Relaxed structures from a DFT study of these cases:
- an N dangling bond (backed by two Ga and one Al) with added F near the interface of SiO2 on the polar faces of Al0.25Ga0.75N
- an N dangling bond (backed by two Ga and one Al) near the interface of SiO2 on the polar faces of Al0.25Ga0.75N

They can include metastable forms and reference structures, such as a clean host or a free molecule. Learned potentials proposed many of the starting structures, and made any amorphous part.

A periodic cell (Al20FGa59H5N75O73Si33, charge -2), relaxed in r2SCAN:
266
Lattice="11.4786 0 0 -0.4415 11.4701 0 0.8757 -0.6175 24.9292" pbc="T T T"
H 4.242 2.675 0.025
N 8.502 7.197 0.501
N 2.289 8.833 0.487
N 4.624 11.042 0.619
N 9.391 4.169 0.697
N 6.22 4.899 0.733
N 3.284 5.708 0.692
N 0.173 6.432 0.704
N 5.43 7.935 0.716
N 1.867 0.408 0.909
N 7.238 1.905 0.889
N 10.748 9.566 0.866
N 7.783 10.333 0.86
N 10.376 1.128 0.964
N 4.169 2.633 1.038
N 0.99 3.368 1.136
Ga 8.014 5.411 1.236
Ga 1.947 6.992 1.243
Ga 10.316 7.699 1.224
Ga 4.087 9.277 1.224
Ga 3.736 0.819 1.349
Ga 2.74 3.929 1.281
Ga 11.187 4.667 1.331
Ga 7.211 8.519 1.314
Al 1.048 10.06 1.299
Ga 6.787 0.089 1.358
Ga 9.029 2.404 1.415
Al 4.975 6.164 1.354
Al 0.596 1.677 1.517
Ga 5.917 3.176 1.503
Al 9.485 10.857 1.452
N 8.015 5.453 3.245
N 10.27 7.725 3.221
N 4.102 9.216 3.246
N 1.097 9.962 3.227
N 6.77 0.084 3.321
N 3.719 0.828 3.332
N 11.123 4.726 3.334
N 5.001 6.216 3.28
N 1.97 7 3.27
N 7.155 8.483 3.273
N 9.43 10.784 3.332
N 0.607 1.571 3.4
N 8.973 2.403 3.372
N 5.921 3.203 3.432
N 2.844 3.991 3.376
Ga 1.037 3.434 3.799
Ga 1.944 0.302 3.902
Ga 10.312 1.112 3.948
Ga 4.112 2.658 3.922
Ga 9.378 4.218 3.925
Al 6.306 4.977 3.912
Al 3.256 5.723 3.889
Ga 0.162 6.482 3.871
Ga 8.513 7.217 3.88
Al 5.417 7.975 3.857
Al 2.378 8.737 3.881
Ga 10.776 9.495 3.862
Ga 7.653 10.266 3.917
Ga 4.57 11.007 3.925
Ga 7.208 1.873 3.968
N 0.986 3.438 5.836
N 6.318 4.971 5.825
N 3.229 5.756 5.822
N 5.412 8.018 5.787
N 2.401 8.73 5.828
N 10.766 9.507 5.827
N 1.939 0.323 5.86
N 10.3 1.103 5.895
N 7.184 1.83 5.918
N 4.116 2.635 5.896
N 9.423 4.209 5.891
N 0.182 6.456 5.872
N 8.517 7.24 5.853
N 7.616 10.301 5.891
N 4.6 10.995 5.907
Ga 0.613 1.634 6.434
Ga 2.762 3.945 6.407
Al 11.184 4.683 6.415
Al 1.923 6.973 6.418
Al 4.138 9.244 6.446
Ga 9.424 10.773 6.449
Al 6.761 0.081 6.483
Ga 3.701 0.834 6.471
Ga 8.97 2.396 6.455
Ga 5.888 3.181 6.476
Ga 8.071 5.458 6.512
Ga 5 6.239 6.49
Ga 10.298 7.734 6.45
Ga 7.17 8.497 6.488
Ga 1.051 10.019 6.452
N 11.177 4.656 8.326
N 1.925 6.952 8.339
N 6.756 0.1 8.39
N 3.669 0.875 8.447
N 0.642 1.573 8.407
N 8.968 2.379 8.387
N 5.861 3.222 8.45
N 2.803 3.908 8.377
N 10.266 7.761 8.412
N 4.175 9.22 8.374
N 1.058 10.081 8.432
N 9.43 10.758 8.399
N 8.028 5.439 8.48
N 5.057 6.238 8.507
N 7.126 8.473 8.471
Al 4.109 2.671 8.925
Ga 0.107 6.448 8.921
Ga 2.377 8.752 8.907
Al 1.944 0.363 9.021
Ga 10.307 1.1 8.956
Ga 7.2 1.904 9.019
Ga 1.028 3.384 9.013
Ga 9.413 4.16 9.007
Ga 3.272 5.666 9.012
Ga 7.649 10.273 8.998
Ga 4.557 11.032 9.017
Al 6.314 4.943 9.129
Ga 8.506 7.233 9.102
Al 5.417 7.996 9.149
Ga 10.769 9.523 9.06
N 4.079 2.717 10.775
N 10.293 1.114 10.873
N 9.428 4.097 10.93
N 0.144 6.479 10.858
N 2.355 8.68 10.854
N 7.681 10.282 10.927
N 1.972 0.378 10.987
N 7.248 1.906 10.979
N 0.987 3.3 10.976
N 3.2 5.709 11.017
N 4.526 11.011 11.021
N 6.309 4.922 11.101
Al 1.871 6.941 11.146
N 8.528 7.236 11.054
N 10.815 9.565 11.072
N 5.337 8.07 11.155
Ga 6.784 0.109 11.526
Ga 3.782 0.982 11.458
Ga 11.195 4.664 11.509
Ga 1.163 10.039 11.541
Ga 9.426 10.824 11.501
Al 0.54 1.534 11.552
Al 9.014 2.361 11.551
Ga 5.813 3.073 11.578
Ga 2.741 3.881 11.648
Ga 8.155 5.398 11.658
Ga 10.327 7.727 11.735
Ga 7.211 8.532 11.694
Al 3.935 9.325 11.661
Ga 4.967 6.204 11.796
O 5.089 1.994 13.044
O 2.692 9.73 13.114
O 11.705 0.953 13.176
O 9.301 2.126 13.249
H 2.789 3.771 13.169
H 10.538 7.842 13.249
O 6.937 -0.068 13.3
O 11.383 5.126 13.255
O 8.687 5.252 13.381
O 7.514 8.911 13.468
O 4.987 6.028 13.632
O 9.078 11.034 13.774
Si 10.288 1.074 13.959
Si 7.494 10.408 14.053
Si 10.08 5.232 14.183
Si 5.216 2.278 14.649
O 3.293 7.696 14.644
Si 3.008 9.276 14.687
O 6.391 3.421 14.785
O 4.384 10.06 14.938
Si 4.15 6.351 14.969
O 3.741 2.718 15.157
O 10.158 4.001 15.226
O 10.098 6.546 15.172
O 2.999 5.23 15.252
O 10.63 1.46 15.493
O 5.622 1.026 15.58
O 6.911 10.472 15.577
O 1.16 3.236 15.688
Si 2.696 3.747 15.834
O 1.874 9.535 15.811
O 7.758 5.586 15.898
Si 5.37 10.924 15.883
Si 11.072 2.952 16.011
Si 7.13 4.073 16.08
O 5.057 6.571 16.337
Si 8.953 6.667 16.29
O 8.636 8.265 16.514
O 10.915 9.659 16.648
O 8.146 3.005 16.747
O 5.936 4.265 17.164
Si 0.964 9.383 17.165
O 2.982 3.782 17.4
Si 9.467 9.394 17.353
O 4.878 10.576 17.374
O 10.633 3.06 17.579
O 8.61 10.749 17.629
Si 5.591 5.762 17.678
O 9.473 6.18 17.744
O 1.053 7.919 17.9
Si 9.078 2.967 18.087
O 1.449 10.523 18.228
O 6.925 6.285 18.49
O 4.385 5.638 18.731
Si 3.13 4.605 18.767
O 9.859 8.904 18.847
Si 5.365 -0.452 18.937
O 8.891 1.588 18.882
Si 8.437 5.789 18.935
Si 8.472 0.038 18.969
O 1.821 5.536 18.957
O 4.487 0.9 19.133
O 8.588 4.173 19.066
O 6.899 -0.061 19.165
Si 1.375 7.059 19.276
Si 1.684 -0.377 19.755
O 3.395 3.426 19.819
O 4.444 9.734 19.818
O 2.088 1.175 19.936
O 2.604 7.822 19.979
Si 3.57 1.848 20.108
O 11.176 10.881 20.13
Si 9.954 9.838 20.186
O 8.911 6.516 20.284
O 11.571 6.878 20.263
O 8.65 10.772 20.271
Si 3.255 9.095 20.741
O 2.125 10.255 20.808
Si 10.195 7.126 21.079
O 10.08 8.726 21.319
O 4.281 1.857 21.539
O 5.835 -0.203 22.095
O 3.613 8.618 22.243
Si 5.225 1.178 22.647
O 10.092 6.47 22.569
O 5.555 4.513 22.904
O 2.781 5.095 22.951
O 6.147 8.636 23.182
O 11.47 4.324 23.287
O 1.42 7.419 23.331
O 1.58 0.832 23.445
O 10.237 1.933 23.392
O 6.378 2.02 23.404
O 8.788 4.101 23.38
O 7.428 6.312 23.428
Ga 5.999 10.372 23.546
O 8.185 -0.544 23.596
O 4.643 6.611 23.65
Si 2.69 8.353 23.591
O 8.784 8.378 23.561
O 10.334 10.408 23.625
Ga 6.998 3.797 23.674
Si 4.192 4.915 23.703
Ga 1.22 5.6 23.657
Si 8.966 6.793 23.7
O 2.053 9.861 23.711
O 4.179 0.563 23.783
Si 10.222 3.481 23.81
Ga 11.338 0.636 23.924
Si 6.11 7.218 23.855
F 3.829 3.237 24.037
Si 8.873 9.899 24.019
Si 2.728 -0.056 24.078
H 8.078 1.271 24.793
H 11.59 9.031 24.771

A periodic cell (Al20FGa59H5N75O73Si33, charge +1, net moment 1 μB), relaxed in r2SCAN:
266
Lattice="11.4786 0 0 -0.4415 11.4701 0 0.8757 -0.6175 24.9292" pbc="T T T"
N 8.507 7.169 0.49
N 2.323 8.801 0.458
N 4.621 11.061 0.595
N 9.415 4.153 0.681
N 6.245 4.891 0.744
N 3.292 5.696 0.694
N 0.175 6.427 0.695
N 5.44 7.932 0.693
N 1.868 0.433 0.837
N 10.761 9.553 0.834
N 10.395 1.131 0.908
N 7.236 1.899 0.866
N 4.134 2.692 0.948
N 7.783 10.321 0.851
N 1.05 3.402 1.019
Ga 10.309 7.705 1.223
Ga 4.103 9.289 1.225
Al 1.065 10.059 1.238
Ga 3.734 0.846 1.303
Ga 8.039 5.403 1.253
Ga 1.929 7.016 1.271
Ga 7.235 8.509 1.314
Ga 6.795 0.081 1.358
Ga 9.031 2.385 1.396
Ga 11.128 4.727 1.376
Al 5.022 6.175 1.369
Al 9.495 10.85 1.419
Al 0.59 1.612 1.502
Ga 5.92 3.162 1.492
Ga 2.844 3.99 1.488
N 8.046 5.446 3.245
N 10.29 7.718 3.21
N 4.12 9.225 3.227
N 1.115 9.985 3.18
N 6.784 0.087 3.307
N 3.732 0.854 3.282
N 8.988 2.401 3.347
N 11.178 4.691 3.313
N 5.014 6.217 3.275
N 1.985 7.006 3.263
N 7.175 8.481 3.264
N 9.457 10.796 3.301
N 0.635 1.637 3.352
N 5.92 3.203 3.408
N 2.832 4 3.407
Ga 1.964 0.316 3.887
Ga 10.327 1.117 3.943
Ga 9.396 4.204 3.936
Al 6.328 4.975 3.919
Al 3.278 5.757 3.931
Ga 0.178 6.487 3.888
Ga 8.531 7.22 3.894
Al 5.437 7.988 3.867
Al 2.391 8.761 3.876
Ga 10.798 9.503 3.852
Ga 7.676 10.272 3.915
Ga 4.582 11.02 3.918
Ga 7.223 1.872 3.967
Ga 4.142 2.643 3.961
Ga 1.044 3.434 3.969
N 1.951 0.339 5.833
N 6.336 4.974 5.819
N 3.246 5.763 5.83
N 5.427 8.028 5.783
N 2.414 8.742 5.811
N 10.788 9.515 5.809
N 10.328 1.112 5.878
N 7.204 1.84 5.907
N 4.129 2.647 5.899
N 1.006 3.446 5.897
N 9.452 4.214 5.884
N 0.198 6.455 5.863
N 8.538 7.247 5.853
N 7.637 10.311 5.877
N 4.61 11.01 5.888
Al 1.939 6.99 6.431
Al 6.777 0.088 6.485
Ga 3.712 0.838 6.488
Ga 0.629 1.62 6.481
Ga 8.99 2.398 6.466
Ga 5.912 3.187 6.493
Ga 2.797 3.961 6.463
Al 11.194 4.701 6.462
Ga 8.09 5.466 6.518
Ga 5.026 6.251 6.51
Ga 10.317 7.749 6.462
Ga 7.188 8.508 6.496
Al 4.152 9.257 6.453
Ga 1.068 10.031 6.461
Ga 9.444 10.778 6.454
N 1.941 6.967 8.336
N 6.774 0.108 8.387
N 3.685 0.887 8.444
N 0.662 1.578 8.427
N 8.99 2.386 8.389
N 2.822 3.922 8.401
N 11.195 4.674 8.352
N 10.291 7.779 8.417
N 4.191 9.234 8.371
N 1.079 10.098 8.431
N 9.454 10.769 8.395
N 5.879 3.228 8.451
N 8.047 5.447 8.477
N 5.074 6.248 8.508
N 7.147 8.483 8.469
Al 4.129 2.676 8.947
Ga 0.134 6.47 8.948
Ga 2.394 8.766 8.929
Ga 10.324 1.103 8.985
Ga 7.218 1.908 9.032
Ga 1.046 3.391 9.04
Ga 9.428 4.17 9.023
Ga 3.286 5.688 9.037
Ga 7.674 10.285 9.01
Ga 4.572 11.044 9.035
Al 1.971 0.371 9.062
Al 6.33 4.951 9.137
Ga 8.529 7.245 9.105
Ga 10.796 9.543 9.09
Al 5.433 8.011 9.157
N 4.093 2.734 10.786
N 10.31 1.122 10.891
N 9.45 4.104 10.942
N 0.163 6.5 10.879
N 2.373 8.694 10.866
N 7.707 10.292 10.93
N 2.004 0.398 11.013
N 7.264 1.917 10.985
N 0.998 3.313 10.989
N 3.212 5.725 11.027
N 4.542 11.027 11.025
N 6.326 4.932 11.102
N 8.547 7.248 11.053
N 10.843 9.589 11.099
Al 1.889 6.963 11.199
N 5.354 8.082 11.154
Ga 6.8 0.114 11.531
Ga 3.817 1.008 11.53
Ga 11.216 4.68 11.526
Al 0.56 1.541 11.577
Al 9.025 2.366 11.576
Ga 5.827 3.082 11.589
Ga 1.2 10.063 11.61
Ga 9.441 10.836 11.566
Ga 2.76 3.897 11.653
Ga 8.156 5.418 11.659
Ga 10.341 7.749 11.744
Ga 7.222 8.547 11.698
Al 3.954 9.343 11.668
Ga 4.981 6.221 11.81
O 5.068 1.959 13.03
O 2.658 9.776 13.111
O 11.72 0.95 13.192
H 2.775 3.783 13.177
O 6.954 -0.066 13.299
O 9.32 2.135 13.265
O 11.399 5.14 13.267
H 10.516 7.862 13.268
O 8.713 5.22 13.368
O 7.538 8.912 13.465
O 4.994 6.027 13.632
O 9.094 11.035 13.748
Si 10.305 1.08 13.977
Si 7.506 10.407 14.057
Si 10.102 5.228 14.204
Si 5.201 2.263 14.643
O 3.263 7.696 14.571
Si 2.996 9.281 14.679
O 6.382 3.402 14.752
O 4.397 10.033 14.894
Si 4.127 6.362 14.953
O 3.726 2.721 15.128
O 10.165 4.003 15.239
O 2.983 5.233 15.228
O 10.085 6.56 15.155
O 10.628 1.456 15.512
O 5.6 1.009 15.566
O 6.915 10.47 15.572
O 1.154 3.233 15.689
Si 2.688 3.751 15.818
O 1.89 9.539 15.825
O 7.746 5.594 15.851
Si 5.364 10.906 15.856
Si 11.073 2.948 16.033
Si 7.113 4.078 16.048
O 5.018 6.604 16.325
Si 8.93 6.676 16.275
O 8.631 8.273 16.502
O 10.918 9.657 16.64
O 8.13 3.022 16.729
O 5.908 4.288 17.115
Si 0.962 9.384 17.167
Si 9.468 9.397 17.344
O 4.858 10.547 17.34
O 2.987 3.787 17.382
O 10.615 3.065 17.591
O 8.612 10.752 17.617
Si 5.568 5.779 17.651
O 9.45 6.175 17.725
O 1.056 7.916 17.893
Si 9.052 2.972 18.076
O 1.434 10.512 18.252
O 6.907 6.293 18.463
Si 3.12 4.612 18.744
O 4.375 5.643 18.722
O 9.861 8.907 18.842
Si 5.353 -0.46 18.89
Si 8.459 0.04 18.947
O 8.859 1.593 18.87
Si 8.411 5.786 18.912
O 1.808 5.532 18.96
O 6.883 -0.071 19.14
O 4.471 0.893 19.089
O 8.554 4.173 19.06
Si 1.364 7.057 19.262
Si 1.672 -0.386 19.774
O 3.379 3.431 19.804
O 4.438 9.739 19.799
O 2.084 1.168 19.951
O 2.592 7.809 19.995
Si 3.562 1.85 20.052
Si 9.934 9.84 20.18
O 11.173 10.864 20.18
O 8.886 6.503 20.274
O 11.559 6.892 20.258
O 8.636 10.783 20.259
Si 3.255 9.095 20.71
O 2.134 10.256 20.83
Si 10.171 7.128 21.045
O 10.019 8.719 21.322
O 4.32 1.875 21.479
O 5.851 -0.231 22.078
O 3.651 8.633 22.226
Si 5.227 1.163 22.573
O 10.098 6.463 22.552
O 5.365 4.18 23.207
O 2.795 4.836 23.18
O 6.154 8.647 23.161
O 1.529 0.679 23.277
O 6.417 1.962 23.35
O 11.467 4.302 23.251
O 1.535 7.318 23.26
O 10.218 1.907 23.389
O 8.796 4.092 23.375
O 7.412 6.239 23.403
O 4.724 6.61 23.545
Si 2.73 8.331 23.548
Ga 6.017 10.378 23.549
O 8.202 -0.556 23.58
O 8.714 8.322 23.582
O 10.331 10.328 23.636
O 4.14 0.613 23.707
Ga 7.041 3.757 23.724
Ga 1.204 5.559 23.652
Si 8.97 6.74 23.678
O 2.061 9.804 23.735
Ga 11.308 0.573 23.838
Si 10.231 3.456 23.785
Si 4.211 5.085 23.81
Si 6.182 7.247 23.845
Si 2.712 -0.087 23.988
Si 8.857 9.851 24.007
F 2.074 2.767 24.497
H 11.577 9.02 24.741
H 8.089 1.245 24.769
H 5.075 2.136 24.864

A periodic cell (Al20FGa59H5N75O73Si33, charge +2), relaxed in r2SCAN:
266
Lattice="11.4786 0 0 -0.4415 11.4701 0 0.8757 -0.6175 24.9292" pbc="T T T"
N 8.513 7.161 0.49
N 2.33 8.794 0.459
N 4.626 11.056 0.595
N 9.421 4.146 0.686
N 6.25 4.885 0.747
N 3.296 5.691 0.696
N 0.18 6.421 0.696
N 5.445 7.926 0.694
N 1.876 0.428 0.84
N 10.767 9.545 0.836
N 10.4 1.124 0.911
N 7.241 1.892 0.868
N 7.786 10.313 0.854
N 4.139 2.687 0.951
N 1.057 3.397 1.02
Ga 10.313 7.697 1.22
Ga 4.108 9.283 1.221
Al 1.071 10.053 1.232
Ga 3.741 0.84 1.3
Ga 8.044 5.397 1.251
Ga 1.934 7.011 1.269
Ga 7.24 8.5 1.311
Ga 6.8 0.073 1.355
Ga 9.037 2.376 1.395
Ga 11.134 4.721 1.373
Al 5.026 6.17 1.368
Al 9.5 10.841 1.414
Al 0.598 1.606 1.5
Ga 5.925 3.156 1.491
Ga 2.85 3.985 1.489
N 8.051 5.44 3.248
N 10.295 7.712 3.212
N 4.125 9.22 3.228
N 1.12 9.981 3.18
N 6.789 0.081 3.31
N 3.737 0.849 3.284
N 11.184 4.686 3.315
N 5.018 6.212 3.277
N 1.99 7.001 3.265
N 7.18 8.474 3.265
N 9.462 10.79 3.301
N 0.64 1.633 3.354
N 8.993 2.395 3.351
N 5.925 3.196 3.41
N 2.837 3.995 3.41
Ga 10.805 9.496 3.848
Ga 1.97 0.309 3.884
Ga 10.334 1.109 3.941
Ga 9.402 4.198 3.934
Al 6.332 4.97 3.919
Al 3.283 5.753 3.931
Ga 0.185 6.483 3.885
Ga 8.537 7.215 3.892
Al 5.441 7.982 3.867
Al 2.397 8.757 3.875
Ga 7.681 10.264 3.912
Ga 4.586 11.013 3.917
Ga 7.227 1.865 3.965
Ga 4.146 2.637 3.96
Ga 1.05 3.428 3.967
N 1.952 0.337 5.834
N 6.338 4.971 5.822
N 3.248 5.761 5.834
N 5.429 8.025 5.786
N 2.415 8.741 5.814
N 10.79 9.514 5.81
N 10.331 1.108 5.879
N 7.206 1.837 5.908
N 4.131 2.645 5.901
N 1.01 3.443 5.899
N 9.455 4.21 5.887
N 0.2 6.455 5.865
N 8.541 7.244 5.856
N 7.64 10.306 5.879
N 4.611 11.008 5.89
Al 1.942 6.989 6.431
Al 6.778 0.083 6.484
Ga 3.715 0.836 6.487
Ga 0.632 1.619 6.48
Ga 8.992 2.394 6.465
Ga 5.915 3.185 6.492
Ga 2.801 3.96 6.461
Al 11.198 4.701 6.46
Ga 8.091 5.462 6.517
Ga 5.028 6.249 6.51
Ga 10.319 7.747 6.46
Ga 7.188 8.504 6.496
Al 4.153 9.255 6.454
Ga 1.07 10.029 6.462
Ga 9.445 10.773 6.454
N 1.94 6.968 8.341
N 6.775 0.106 8.388
N 3.685 0.888 8.445
N 0.662 1.58 8.429
N 8.99 2.385 8.388
N 2.822 3.924 8.404
N 11.196 4.677 8.354
N 10.291 7.782 8.422
N 4.191 9.234 8.375
N 1.078 10.099 8.435
N 9.454 10.768 8.398
N 5.879 3.227 8.452
N 8.048 5.448 8.477
N 5.074 6.249 8.51
N 7.147 8.484 8.472
Al 4.131 2.674 8.947
Ga 0.137 6.471 8.947
Ga 2.395 8.769 8.936
Ga 10.326 1.101 8.988
Ga 7.219 1.907 9.032
Ga 1.047 3.39 9.036
Ga 9.429 4.168 9.022
Ga 3.287 5.691 9.038
Ga 7.676 10.284 9.015
Ga 4.572 11.043 9.038
Al 1.973 0.372 9.066
Al 6.329 4.951 9.139
Ga 8.529 7.243 9.104
Ga 10.8 9.546 9.097
Al 5.431 8.011 9.162
N 4.085 2.743 10.79
N 10.306 1.124 10.892
N 9.447 4.107 10.937
N 0.153 6.512 10.883
N 2.37 8.7 10.871
N 7.706 10.296 10.933
N 2.002 0.406 11.016
N 7.261 1.921 10.983
N 0.989 3.32 10.99
N 3.207 5.73 11.03
N 4.539 11.032 11.025
N 6.323 4.934 11.102
N 8.539 7.255 11.055
N 10.841 9.597 11.115
Al 1.885 6.972 11.21
N 5.351 8.086 11.158
Ga 6.794 0.118 11.532
Ga 3.815 1.012 11.542
Ga 11.205 4.686 11.528
Al 0.557 1.543 11.58
Al 9.021 2.372 11.577
Ga 5.826 3.087 11.594
Ga 2.756 3.906 11.639
Ga 1.204 10.073 11.631
Ga 9.432 10.843 11.59
Ga 8.15 5.416 11.663
Ga 10.329 7.755 11.734
Ga 7.213 8.552 11.706
Al 3.95 9.35 11.676
Ga 4.981 6.226 11.816
O 5.063 1.957 13.022
O 2.645 9.797 13.111
O 11.714 0.949 13.191
H 2.734 3.789 13.173
O 6.952 -0.056 13.298
O 9.321 2.146 13.264
O 11.395 5.151 13.264
H 10.467 7.875 13.274
O 8.71 5.229 13.366
O 7.536 8.925 13.468
O 4.99 6.019 13.631
O 9.089 11.046 13.744
Si 10.301 1.092 13.982
Si 7.499 10.419 14.065
Si 10.095 5.235 14.202
O 3.262 7.705 14.536
Si 5.192 2.272 14.64
O 6.377 3.406 14.741
Si 2.992 9.287 14.678
Si 4.117 6.37 14.947
O 4.397 10.037 14.882
O 3.712 2.741 15.098
O 10.083 6.574 15.145
O 10.163 4.016 15.24
O 2.966 5.245 15.213
O 10.625 1.468 15.513
O 5.577 1.015 15.563
O 6.905 10.488 15.576
O 1.147 3.244 15.692
Si 2.68 3.764 15.815
O 7.743 5.605 15.837
O 1.894 9.536 15.829
Si 5.349 10.913 15.858
Si 11.068 2.959 16.041
Si 7.107 4.089 16.039
O 5 6.615 16.321
Si 8.922 6.688 16.271
O 8.631 8.287 16.492
O 10.923 9.657 16.637
O 8.124 3.033 16.719
O 5.899 4.303 17.099
Si 0.964 9.383 17.172
Si 9.473 9.405 17.341
O 4.837 10.549 17.335
O 3 3.797 17.372
O 10.603 3.076 17.594
Si 5.56 5.791 17.646
O 8.621 10.763 17.61
O 9.444 6.183 17.716
O 1.058 7.913 17.892
Si 9.037 2.98 18.073
O 1.435 10.51 18.257
O 6.902 6.307 18.448
Si 3.122 4.614 18.744
O 4.375 5.648 18.723
O 9.861 8.911 18.839
Si 5.349 -0.464 18.888
Si 8.457 0.043 18.94
O 8.842 1.6 18.863
Si 8.403 5.795 18.905
O 1.806 5.529 18.958
O 6.882 -0.085 19.124
O 4.474 0.891 19.094
O 8.538 4.183 19.052
Si 1.363 7.055 19.262
Si 1.673 -0.388 19.78
O 3.38 3.429 19.797
O 4.438 9.735 19.798
O 2.085 1.166 19.956
O 2.589 7.805 19.998
Si 3.562 1.848 20.053
Si 9.931 9.842 20.179
O 11.175 10.861 20.189
O 8.881 6.508 20.268
O 11.556 6.893 20.255
O 8.637 10.79 20.253
Si 3.255 9.092 20.709
O 2.136 10.255 20.837
Si 10.167 7.13 21.039
O 10.009 8.719 21.321
O 4.319 1.877 21.483
O 5.858 -0.229 22.075
O 3.655 8.63 22.227
O 10.101 6.457 22.547
Si 5.23 1.163 22.57
O 5.37 4.175 23.208
O 2.798 4.83 23.181
O 6.155 8.643 23.163
O 1.534 0.678 23.286
O 11.473 4.292 23.257
O 1.537 7.314 23.263
O 10.216 1.898 23.399
O 6.418 1.961 23.353
O 8.804 4.091 23.382
O 7.414 6.229 23.404
O 4.729 6.604 23.545
Si 2.734 8.326 23.547
Ga 6.021 10.374 23.543
O 8.207 -0.562 23.584
Ga 1.207 5.555 23.647
O 8.714 8.312 23.587
O 10.337 10.317 23.648
O 4.147 0.605 23.709
Ga 7.047 3.755 23.721
Si 8.974 6.729 23.674
O 2.063 9.798 23.744
Ga 11.312 0.563 23.833
Si 10.235 3.448 23.788
Si 4.214 5.08 23.811
Si 6.187 7.241 23.844
Si 2.718 -0.092 23.989
Si 8.86 9.841 24.008
F 2.09 2.765 24.5
H 11.583 9.01 24.743
H 8.095 1.239 24.772
H 5.082 2.131 24.865
